Crystal  Symmetry  System  Method  Remark  Result
rutile modification of TiO2  -  (110) film at +3% biaxial strain, space group Ima2, the ideal rutile cell's axes a ≤ b  PBEsol  the same calculation in r2SCAN+rVV10 missed its lab check; the cell is polar, so this may be a frozen ferroelectric's response; r2SCAN+rVV10 missed a lab check of how strain shifts anatase's soft mode; undoped rutile TiO2 comes out much too soft  soft phonon frequency for polarization along a 82 1/cm; soft-mode frequency along the b axis 82 1/cm; frequency of the soft mode polarized along c 82 1/cm; ratio of the soft-mode dielectric strength to the ionic permittivity along a 0.40; relative contribution of the soft mode to the lattice dielectric constant along b 0.40; soft-mode fraction of the ionic dielectric constant along c 0.19
amorphous InGaZnO_x (In/Ga/Zn molar ratio 1/2/1)  -  Ga atom (bonded to 4 O; 3.80 Å from the defect) at interstitial H (charge -1; as a hydroxyl; nearest metals Ga at 2.4 Å, In at 2.5 Å, Ga at 3.0 Å, In at 3.3 Å and Ga at 3.3 Å)  r2SCAN  such values missed their lab check; a learned potential made the glass; metals trap two of the electrons, and in HSE06 such forms are almost never as stable as charge +1; includes a lasting rearrangement of the glass; the sign means little, as η is near 1  quadrupole interaction constant C_Q of the ⁷¹Ga nucleus 17.1 MHz; quadrupolar asymmetry 0.90
excess Mg atom in non-crystalline Al2SiO5  -  charge state +2, E_F at midgap, averaged over the lowest-energy site of each cell  HSE06 on r2SCAN geometries  not checked against measurements; a learned potential made the glass  incorporation energy relative to an isolated Mg atom -4.08 eV
gadolinium-doped ZrO2, antipolar orthorhombic phase (Pbca), 6.25% of cation sites doped, 1.56% of oxygen sites vacant as compensation  -  epitaxially strained to the (111) plane of the polar phase at -3% biaxial strain, in its own lowest-energy orientation, single Zr30Gd2O63 SQS  HSE06 on r2SCAN+rVV10 geometries  not checked against measurements; 4f levels left out  calculated band gap (counting any defect levels) 5.18 eV
tetragonal (P42/nmc) phase of Hf0.5Zr0.5O2 doped with Eu on 18.8% of cation sites, with 4.69% of the O sites vacant for charge compensation  -  relaxed lattice parameters and positions (zero stress), one Hf13Zr13Eu6O61 SQS, no configurational averaging  r2SCAN+rVV10  the tetragonal cell is distorted, and is tetragonal only on average; nearer to cubic than to tetragonal  average Born effective charge of Eu 4.05 e; average Born effective charge of Hf 5.25 e; average Born effective charge of Zr 5.35 e; average Born effective charge of O -2.66 e
a-InGaZnO4 cooled at a rate of 3 × 10¹² K/s  -  O atom (bonded to 1 In, 1 Ga and 2 Zn; 4.00 Å from the defect) at interstitial H (charge +1; as a hydroxyl; nearest metals Zn at 2.4 Å, In at 2.6 Å, In at 2.7 Å, Zn at 2.9 Å and Zn at 3.0 Å)  HSE06 on r2SCAN geometries  such values missed their lab check; a learned potential made the glass  electric quadrupole coupling constant C_Q of the O-17 nucleus -2.99 MHz
gas-phase dissociation PH2(OSiMe3)⁻ → PH(OSiMe3) + H⁻  -  -  ωB97M-V//ωB97X-D3(BJ)  not checked against measurements; the ion is at best metastable  D(0 K) 1.91 eV
vdW trilayer of MoSe2 (AbA, bottom), WSe2 (CaC, middle) and MoSe2 (AcA, top)  -  stacking written from the bottom layer up, anion sites capitalized, lattice mismatch fully accommodated by strain  r2SCAN+rVV10  not checked against measurements  sheet density of electrons donated by layer 1 to layer 2 above -2.57 ×10¹² cm⁻²; sheet density of electrons donated by layer 2 to layer 3 above 1.15 ×10¹² cm⁻²
gas-phase reaction AlH2(EtCp) → AlH + EtCpH  -  EtCpH: 1-ethylcyclopentadiene  PBE0-D3(BJ)  not checked against measurements  298 K enthalpy of reaction 214.0 kJ/mol; entropy of reaction at 298 K and 1 bar 139 J/(mol K)
NH3-assisted Ge-O hydrolysis step in aqueous etching of GeO2 (modeled by the Ge(OH)3-OGe(OH)3 cluster)  -  plus 3 explicit H2O, etchant conc. 1 M, proceeding associatively  ωB97M-V/C-PCM//B3LYP-D4  this method missed its lab check  Gibbs free energy of activation ΔG‡ at 25 °C for the greatest climb from the reactants or any previously reached minimum 35.1 kJ/mol; log₁₀(k_TST/s⁻¹) per bond (25 °C, [etchant] = 1 M) 6.6
gas-phase reaction C6H5NH2 + Si(OCH3)(OSiH3)3 → Si(OH)(OSiH3)3 + C6H5NHCH3  -  second reactant: a molecular model of a methoxy group; surface modeled: silica  transition-state theory with Eckart tunneling on PW6B95-D3(BJ)//ωB97X-D3(BJ)  not checked against measurements  base-10 logarithm of the limiting high-pressure rate constant k_∞ in cm³ molecule⁻¹ s⁻¹ at 100 °C -54.0; base-10 logarithm of the limiting high-pressure rate constant k_∞ in cm³ molecule⁻¹ s⁻¹ at 200 °C -46.1; base-10 logarithm of the limiting high-pressure rate constant k_∞ in cm³ molecule⁻¹ s⁻¹ at 300 °C -40.9; base-10 logarithm of the limiting high-pressure rate constant k_∞ in cm³ molecule⁻¹ s⁻¹ at 400 °C -37.3
clean Si(001)-2×1, with one Sb atom just under the site  -  reaction Si2H6(g) → Si2H5* + H* (dissociative adsorption) at the two atoms of one dimer (bare Si and bare Si), 2.36 nm² cell  rev-vdW-DF2//r2SCAN+rVV10  r2SCAN+rVV10 missed its lab check on barriers; its electronic state is in doubt  transition-state energy relative to the adsorbed state 0.40 eV; E_TS relative to separated reactants -0.18 eV; reverse activation barrier E_a(rev) 1.90 eV; overall reaction barrier, maximum energy rise from any state to a subsequent state 0.40 eV
gaseous c-C6H12  -  name: cyclohexane  ωB97X-D3(BJ)  -  ZPE correction 4.676 eV
otherwise clean Si(001)-(2×1) with one subsurface As atom directly below the reaction site  -  reaction H* + H* → H2(g) (recombinative desorption) at the two atoms of one dimer (Si-H and Si-H), in-plane supercell area 2.36 nm²  r2SCAN+rVV10  this method missed its lab check on barriers  E_a 2.64 eV; reverse activation energy from the adsorbed products 0.55 eV
ZnO (P63mc) at a doping level of 2.6×10²¹ cm⁻³ (6.25% substitution of Zn by In)  -  periodic charge-neutral doping, pristine r2SCAN lattice constants, SOC not included  LAK on r2SCAN geometries  the same calculation in HSE06 missed its lab check  calculated change in the gap between the host-like VBM and CBM on doping -0.288 eV
C  Fd-3m  slip by 1/2[1-10] on (111), in the shuffle set, under 2% tensile biaxial strain in the plane  r2SCAN  not checked against measurements  γ_us (normal relaxation only) 8915 mJ/m²; u_max/u_slip on the γ-line, with relaxation only perpendicular to the slip plane 0.5; τ_max (relaxed only along the normal) 129.98 GPa
Nb3B4  Immm  r2SCAN structure, axes a < b < c  PBEsol  -  Sharvin conductance per unit area through the (001) plane 0.630 ×10¹⁵ S/m²; Sharvin conductance per unit area through the (100) plane 0.824 ×10¹⁵ S/m²; Sharvin conductance per unit area through the (010) plane 0.733 ×10¹⁵ S/m²; Sharvin conductance per unit area through the (110) plane 0.739 ×10¹⁵ S/m²; Sharvin conductance per unit area through the (101) plane 0.816 ×10¹⁵ S/m²; Sharvin conductance per unit area through the (011) plane 0.729 ×10¹⁵ S/m²
Hf–Ta pair (neutral atoms, isolated)  -  lowest-energy state found, with respect to the isolated atoms  scalar-relativistic LDA  not checked against measurements; lacks spin-orbit coupling, which matters here  interaction energy at a separation of 1.1 Å 149.8 eV; interaction energy at a separation of 1.2 Å 90.16 eV; interaction energy at a separation of 1.3 Å 53.82 eV; interaction energy at a separation of 1.4 Å 30.93 eV; interaction energy at a separation of 1.5 Å 16.73 eV; interaction energy at a separation of 1.6 Å 8.070 eV
6-atom Pt cluster on bare distorted cubic TaN(100)  -  unreacted on the surface  r2SCAN+rVV10  this method missed its lab check; the thin slab's layers came apart, and that gain counts as binding; the program warned about an electronic state; the slab's magnetism may be an artefact; a soft, vacancy-free slab, unlike the real crystal  energy of the heaped or upright form less the flat-lying form 1.12 eV
Ti at the coincidence interface of Ru(0001) with N-terminated wurtzite AlN(000-1)  -  one solute atom per 0.76 nm², matched at 4:3 surface cells, rotated by 30°, AlN strained by 0.5% and 0.5%  RPBE  not checked against measurements; an idealized interface, with no sites tried inside the AlN  minimum segregation energy over all sites, relative to a substitutional site in bulk Ru (negative if bound) -1.60 eV
a-HfO2 with a surface OH coverage of 6.7 per nm²  -  reaction imidazole → N2C3H3* + H* (by N-H scission), in-plane cell area 1.19 nm²  r2SCAN+rVV10  one patch of a glass that a learned potential made  atoms-in-molecules (AIM) charge of the reacting Hf atom at the transition state 2.72 e; atoms-in-molecules (AIM) charge of the reacting O atom at the transition state -1.29 e; atoms-in-molecules (AIM) charge of the reacting H atom at the transition state 0.60 e
bare TiN(100)  -  reaction Ru(tmm)(CO)3 → Ru(tmm)(CO)2* + CO* (Ru(tmm)(CO)3 = tricarbonyl(trimethylenemethane)ruthenium) at a full inhibitor layer of pivalic acid (bound by tBuCOOH → C5H9O2* + ½ H2; 3.9 per nm²), 1.78 nm² cell, gas at 10 Pa  transition-state theory on optB88-vdW//r2SCAN+rVV10  not checked against measurements; from a constrained structure, not a true saddle; the reference layer relaxed to a lower form; with estimated vibrations  log10 of the reaction probability per impingement at T = 250 °C -58.8
α-gallium(III) nitride  -  (Al(Ga)–V(Ga)) defect complex, charge -2, spin 1/2, about C1 symmetry, nucleus: Ga with 4 N at 1.92 to 1.97 Å, 1.92 Å from the atom with the most spin  r2SCAN on HSE06 geometries  -  ⁶⁹Ga quadrupolar coupling constant C_Q 13.8 MHz; spin density integrated over the atom's Voronoi cell -0.006 electrons
the aqueous cleavage of the Si-Si bond of Si(SiH3)(CH3)(OH)-SiH3 (a cluster model of silicon with carbon) by HF2⁻  -  3 further explicit waters, etchant at 1 mol/L, associative path  LC-ωPBE-D3(BJ)/SMD//B3LYP-D4  this method missed its lab check  Gibbs free energy of activation ΔG‡ at 25 °C for the greatest climb from the reactants or any previously reached minimum 87.0 kJ/mol; log₁₀(k_TST/s⁻¹) per bond (25 °C, [etchant] = 1 M) -2.5